Calculated properties

compound & symmetry & system & theory & remark & result \\
\hline
adatom of silicon on the R-3m-phase CaSi$_2$(11-20) surface terminated by both Ca and Si atoms & - & top atoms shifted to the lowest form found in the cut's own cell & PBEsol & not checked against measurements; may depend on the cell's size; this form of the face wouldn't be stable in equilibrium & effective formation energy for the stoichiometric composition of the bulk at 300 °C, relative to that bulk -0.14 eV \\
Si vacancy in the terminating Si layer of C40 NbSi$_2$(10-11) & - & top atoms shifted to the lowest form found in the cut's own cell & PBEsol & not checked against measurements; this form of the face wouldn't be stable in equilibrium & effective formation energy for the stoichiometric composition of the bulk at 300 °C, relative to that bulk 0.35 eV \\
Ti vacancy on Si/Ti-terminated C54 TiSi2(100) & - & ideal cut, with a the shortest axis and c the longest & r2SCAN & not checked against measurements; may depend on the cell's size; may not be converged with the cell's size; this ideal face wouldn't be stable in equilibrium & effective formation energy for the stoichiometric composition of the bulk at 300 °C, relative to that bulk -1.11 eV \\
MoSi$_2$ & I4/mmm & silicon self-interstitial (Si$_\text{i}$) & RPBE & not checked against measurements; may not be converged with the cell's size & E$_f$,eff (300 °C, stoichiometric composition) 4.87 eV \\
Si_ad on Si-terminated C11b WSi$_2$(101) & - & ideal cut, lowest-energy termination & RPBE & not checked against measurements; this ideal face wouldn't be stable in equilibrium; may not be converged with the cell's size & effective formation energy for the stoichiometric composition of the bulk at 300 °C, relative to that bulk -0.44 eV \\